Within PET-OMat-S+D3(BJ) (machine-learned potential), β-NaFeO2-type MgSiN2 is found to have a volume of 10.6 Å³ per atom.

Nb3Mo3C4 (P4mm) ((001) biaxial strain, ε = +1.6%) was studied in MACE-MPA-0 (machine-learned potential), where its energy relative to the unstrained structure equals 10.80 meV atom⁻¹ and its average in-plane stress (σxx + σyy)/2 (tensile > 0) equals 8.496 GPa.

MnPtTe2 (Pmma) (+1% uniaxial strain along [100]) was studied in GGA-PBEsol, where its volume equals 20.7 Å³ per atom.

Within r²SCAN, In5N2Sb2As (C2) (remark: doubtful) is found to have a density of states N(E) averaged over approximately EF ± 0.2 eV of 0.014 states/eV per atom.

SnSi3Ge4 (P-43m) was studied in GW (G₀W₀@PBE), where its calculated smallest direct gap equals 0.661 eV.

In the lab, CsBr (Fm-3m) shows a = 7.23 Å (β, rock-salt). In the lab, CsBr (cubic, Pm-3m) shows a density of 4400 kg/m³, or 4.4 g/cm³ (298 K). B1 CsBr was studied in GGA-PBEsol, where its crystallographic density Dx equals 3.787 g cm⁻³, its average nearest-neighbor distance equals 3.600 Å, its cell length a equals 7.200 Å and its mean distance d_avg of the 6 nearest atoms from the Cs site equals 3.600 Å.

Cs4CdPb3Br12 (Im-3m) (-1.2% biaxial strain in the (001) plane) was studied in PET-OMat-S+D3(BJ) (machine-learned potential), where its energy relative to the unstrained structure equals 2.031 meV atom⁻¹ and its average in-plane stress (σxx + σyy)/2 (tensile > 0) equals -0.705 GPa.

Within WC, PbSrHfZrO6 (F-43m) is found to have a calculated smallest direct gap of 3.068 eV.

IrCoNiSi6 (I4mm) ((001) biaxial strain, ε = -1.5%) was studied in r²SCAN, where its density of states N(E) averaged over approximately EF ± 0.2 eV equals 0.276 states/eV per atom.

MnFeTe2 (P-3m1) ((0001) biaxial strain, ε = +0.5%) was studied in GGA-PBEsol, where its volume equals 18.8 Å³ per atom.

ScSbSe3 (R3m) was studied in r²SCAN (remark: doubtful), where its me* equals 0.18 mₑ.

ScInN2 (P-3m1) was studied in GGA-PBE, where its lowest ω_opt(Γ) (< 0 if imaginary) equals 73.19 cm⁻¹.